compound & symmetry & system & method & remark & enthalpy of formation [eV atom⁻¹] & measured \\
\hline
AgSbTe2 & Fd-3m & - & PET-OMAD-S (machine-learned potential) & - & -0.1 & AgSbTe2 (Fm-3m): formation enthalpy -44.5 kJ/mol (298 K, EMF) \\
rhombohedral KFeO₃ & No. 166 & - & r²SCAN & - & -1.3 & - \\
HgIn2PbICl3 & Cm & - & r²SCAN & - & -0.9 & - \\
cubic Hg₄Po₃Te & No. 221 & - & OFR2 & - & 0.0 & - \\
IrRuRh4Ni2Al8 & Imm2 & - & RPA@r²SCAN & - & -0.9 & - \\
orthorhombic InAlS₂ & No. 62 & - & HSE & doubtful: it includes the strain energy of another functional's geometry & -0.8 & - \\
orthorhombic Li₄Ba₂AsP₃ & No. 38 & - & PET-OMAD-S (machine-learned potential) & - & -0.9 & - \\
TaWMo & I4mm & - & MS-PBEl & doubtful: it includes the strain energy of another functional's geometry & -0.1 & - \\
MgO2 & Pa-3 & - & DFT-LDA & doubtful: it includes the strain energy of another functional's geometry & -2.0 & formation enthalpy -148.9 kcal/mol (298 K) \\
monoclinic NbW₃S₈ & No. 6 & atomically thin sheet, 1 monolayer & rVV10 & - & -0.9 & - \\
monoclinic LiAg₅Sc₂Bi₄ & No. 12 & - & PET-MAD-S 1.6 (machine-learned potential) & - & -0.2 & - \\
NbPt2 & Immm & - & r²SCAN+SOC & doubtful: it includes the strain energy of another functional's geometry & -0.7 & - \\
PtCo5Al6 & Cmmm & - & GAM & doubtful: it includes the strain energy of another functional's geometry & -0.5 & - \\
tetragonal MgMo₂Si₂ & No. 127 & - & GGA-PBEsol & - & -0.4 & - \\
tetragonal GeScBiTe₄ & No. 119 & - & vdW-DF3-opt1 & - & -0.4 & - \\
tetragonal CdZn₂SSe₂ & No. 119 & - & PET-MAD-S 1.6+D3(BJ) (machine-learned potential) & - & -0.9 & - \\